Computed values

crystal; case; method; remark; result
the reaction SiH2Cl2* → SiH2Cl* + Cl* on Ni/Si-terminated NiSi(111) precovered with 1.9 Me-amd per nm²; 1.54 nm² cell, Me-amd: N,N'-dimethylacetamidinate; optB88-vdW//rev-vdW-DF2; "the same calculation in rev-vdW-DF2 missed its lab check on clean surfaces' barriers; an adsorbed state may be short-lived; the search may have missed a lower arrangement of the layer; getting through the layer probably has a higher barrier; an earlier saddle may be higher; the top lies below the separated reactants or products"; activation barrier from the adsorbed reactant -0.02 eV
surface reaction AlI2* → AlI* + I* over η2-CuAl(001) (Al/Cu termination, b < c < a setting); -; RPBE//rev-vdW-DF2; -; activation barrier from the adsorbed reactant 0.17 eV
CH3OH(ads) → CH2OH(ads) + H(ads) on Rh(111) at an O precoverage of 11.9 nm⁻²; slab area 1.01 × 10⁻¹⁴ cm² per cell; rev-vdW-DF2; "this method missed its lab check on clean surfaces' barriers; the barrier may be too high, as the path starts above the reactants' lowest state"; "activation barrier from the adsorbed reactant 1.07 eV; energy of the transition state less that on the clean surface, both relative to the gas 0.26 eV"
HCOOH* dissociation to CHOH* + O* on C2H5/Ru(0001) with 4.9 C2H5 species/nm²; slab area 1.02 × 10⁻¹⁴ cm² per cell; r²SCAN+rVV10//rev-vdW-DF2; "the same calculation in rev-vdW-DF2 missed its lab check on clean surfaces' barriers; the layer has a lower arrangement that the search missed; the barrier may be too high, as the path starts above the reactants' lowest state; the search may have missed a lower arrangement of the layer"; "activation barrier from the adsorbed reactant 1.17 eV; energy of the transition state relative to the gas-phase reactant 0.28 eV; energy of the transition state less that on the clean surface, both relative to the gas 0.75 eV"